First-principles data

| compound | space group | functional | remark | ΔHf [eV atom⁻¹] |
|---|---|---|---|---|
| CdPbPSb | #160 | PBE | doubtful: it includes the strain energy of another functional's geometry | 0.2 |
| HfWSiPd | #47 | PET-OMAD-S (machine-learned potential) | - | -0.4 |
| CrFeNb2O8 | #44 | PBE+U | - | -2.6 |
| 1T-CrTe2 | #164 | MACE-MPA-0 (machine-learned potential) | doubtful: it includes the strain energy of another functional's geometry | -0.2 |
| LiBiF6 | #148 | r2SCAN | doubtful: it includes the strain energy of another functional's geometry | -2.3 |
| Cu2HgSiSe4 | #82 | PBE+D3(BJ) | doubtful: it includes the strain energy of another functional's geometry | -0.2 |
| TiMnSi2 | #31 | r2SCAN | doubtful: it includes the strain energy of another functional's geometry | -0.4 |
| Cu3Al4 | #12 | PBE | - | -0.1 |
| YAl2Si2 | #164 | PBE | - | -0.4 |
| CdZnAsCl | #160 | PBE+D3(BJ) | - | -0.3 |
| AgAlMo2O8 | #13 | r2SCAN | - | -2.2 |
| GaBAs2 | #187 | r²SCAN+rVV10 | - | 0.6 |